PBEsol gives polar orthorhombic (Pca21) HfO2 with Sc on 12.5% of the cation sites and compensating vacancies on 3.12% of the O sites ((001) film at -2% biaxial strain, one quasi-random Hf28Sc4O62 cell, lowest unconstrained path found for polarization reversal in 32 formula units) (remark: not checked against measurements; the path passes a structure below both polar states) a polarization reversal barrier of 23.5 meV per formula unit.
r2SCAN gives Al–Ti co-doped polar o-phase Hf₀.₅Zr₀.₅O₂ (Pca2_1) with Al on 6.25% and Ti on 3.12% of cation sites, compensated by vacancies on 1.56% of O sites (zero external stress, single Zr₁₅Hf₁₄Al₂TiO₆₃ SQS cell, concerted ferroelectric switching via tetragonal geometry) (remark: not checked against measurements; the tetragonal structure is distorted) a polarization reversal barrier of 53.1 meV per formula unit, an energy difference between the reversed and initial states at fixed dopant positions of 42.8 meV per formula unit and a P_s = ΔP/2 along the c axis of 39.5 μC cm⁻².
LDA gives polar orthorhombic (Pca21) ZrO₂ with La on 6.25% of the cation sites and compensating vacancies on 1.56% of the O sites ((001) film, -1% biaxial strain, Zr₃₀La₂O₆₃ SQS cell, homogeneous polarization switching via Pbcm with O crossing the cation planes) (remark: not checked against measurements) a polarization reversal barrier of 125.9 meV per formula unit, an energy difference between the reversed and initial states at fixed dopant positions of 4.0 meV per formula unit and a P_s = ΔP/2 along the c axis of 65.9 μC cm⁻².
PBEsol gives wurtzite AlN with Mg on 16.7% of the cation sites and Zr on 16.7% of the cation sites ((0001) film at -3% biaxial strain, one quasi-random Al32Mg8Zr8N48 cell, uniform polarization reversal through the layered hexagonal structure) (remark: not checked against measurements) a polarization reversal barrier of 436.0 meV per formula unit, an energy difference between the reversed and initial states at fixed dopant positions of -4.8 meV per formula unit and a P_s = ΔP/2 along the c axis of 131.9 μC cm⁻².
HSE06 on r2SCAN+rVV10 geometries predicts that polar orthorhombic (Pca21) HfO2 with La on 6.25% of the cation sites and compensating vacancies on 1.56% of the O sites ((001) film at +3% biaxial strain, one quasi-random Hf30La2O63 cell, lowest unconstrained path found for polarization reversal in 32 formula units) (remark: not checked against measurements) has a polarization reversal barrier of 44.4 meV per formula unit.
r2SCAN gives wurtzite GaN alloyed with Lu at 33.3% of the cation sites ((0001) thin film, in-plane biaxial strain +1%, one Ga₃₂Lu₁₆N₄₈ quasirandom supercell, homogeneous ferroelectric switching along the path through the planar h-BN-like configuration) (remark: not checked against measurements) a polarization reversal barrier of 296.8 meV per formula unit, an energy difference between the reversed and initial states at fixed dopant positions of 1.4 meV per formula unit and a P_s = ΔP/2 along the c axis of 106.2 μC cm⁻².
PBEsol predicts that polar orthorhombic (Pca21) HfO₂ with Ho on 6.25% of the cation sites and compensating vacancies on 1.56% of the O sites (unstressed, one Hf₃₀Ho₂O₆₃ SQS, +P to −P along the lowest unconstrained path located, 32 f.u. switched) (remark: not checked against measurements) has a polarization reversal barrier of 50.3 meV per formula unit.
HSE06 on r2SCAN+rVV10 geometries gives polar orthorhombic (Pca21) Hf₀.₅Zr₀.₅O₂ with Sr on 3.12% of the cation sites and compensating vacancies on 1.56% of the O sites ((001) thin film, in-plane biaxial strain 0%, one Zr₁₆Hf₁₅SrO₆₃ quasirandom supercell, homogeneous ferroelectric switching with the path passing through the tetragonal polymorph) (remark: not checked against measurements) a polarization reversal barrier of 54.4 meV per formula unit.
r2SCAN+rVV10 gives wurtzite AlN co-doped with B (4.17% of cation sites) and Lu (4.17% of cation sites) (unstressed, one Al₄₄B₂Lu₂N₄₈ SQS, +P to −P along the lowest unconstrained path located, 48 f.u. switched) (remark: not checked against measurements) a polarization reversal barrier of 80.5 meV per formula unit.
PBEsol predicts that polar orthorhombic (Pca21) HfO₂ with Pr on 12.5% of the cation sites and compensating vacancies on 3.12% of the O sites (unstressed, one Hf₂₈Pr₄O₆₂ SQS, +P to −P along the lowest unconstrained path located, 32 f.u. switched) (remark: not checked against measurements; the polar phase is strongly distorted) has a polarization reversal barrier of 63.3 meV per formula unit.
r2SCAN predicts that carbon-doped polar orthorhombic Hf₀.₅Zr₀.₅O₂ (space group Pca2_1), C on 3.12% of anion sites, compensating V_O on 3.12% of O sites (unstressed, one Hf₁₆Zr₁₆C₂O₆₀ SQS, +P to −P along the lowest unconstrained path located, 32 f.u. switched) (remark: not checked against measurements) has a polarization reversal barrier of 41.8 meV per formula unit.
r2SCAN predicts that polar orthorhombic (Pca21) Hf₀.₅Zr₀.₅O₂ with Y on 12.5% of the cation sites and compensating vacancies on 3.12% of the O sites ((111) film, +2% biaxial strain, Hf₁₄Zr₁₄Y₄O₆₂ SQS cell, homogeneous polarization switching via Pbcm with O crossing the cation planes) (remark: not checked against measurements; the polar phase is strongly distorted) has a polarization reversal barrier of 193.0 meV per formula unit, an energy difference between the reversed and initial states at fixed dopant positions of 18.3 meV per formula unit and a P_s = ΔP/2 along the c axis of 74.8 μC cm⁻².
PBEsol gives HfO₂:(Y,V) in the polar Pca2₁ phase, on 9.38% and 9.38% of cation sites respectively (unstressed, one Hf₂₆Y₃V₃O₆₄ SQS, +P to −P along the lowest unconstrained path located, 32 f.u. switched) (remark: not checked against measurements; the path passes a structure below both polar states) a polarization reversal barrier of 22.6 meV per formula unit.
HSE06 on r2SCAN+rVV10 geometries gives ZrO₂:(Ge,Ce) in the polar Pca2₁ phase, on 3.12% and 3.12% of cation sites respectively (unstressed, one Zr₃₀GeCeO₆₄ SQS, +P to −P along the lowest unconstrained path located, 32 f.u. switched) (remark: not checked against measurements) a polarization reversal barrier of 10.4 meV per formula unit.
r2SCAN predicts that wurtzite AlN with Sr on 8.33% of the cation sites and Ti on 8.33% of the cation sites (stress-free, one quasi-random Al40Sr4Ti4N48 cell, uniform polarization reversal through the layered hexagonal structure) (remark: not checked against measurements) has a polarization reversal barrier of 273.2 meV per formula unit, an energy difference between the reversed and initial states at fixed dopant positions of 21.4 meV per formula unit and a P_s = ΔP/2 along the c axis of 126.6 μC cm⁻².
LDA gives Hf₀.₅Zr₀.₅O₂:(Y,V) in the polar Pca2₁ phase, on 9.38% and 9.38% of cation sites respectively (zero external stress, single Hf₁₃Zr₁₃Y₃V₃O₆₄ SQS cell, concerted ferroelectric switching via tetragonal geometry) (remark: not checked against measurements; the polar phase is strongly distorted) a polarization reversal barrier of 25.1 meV per formula unit, an energy difference between the reversed and initial states at fixed dopant positions of 10.1 meV per formula unit and a P_s = ΔP/2 along the c axis of 45.1 μC cm⁻².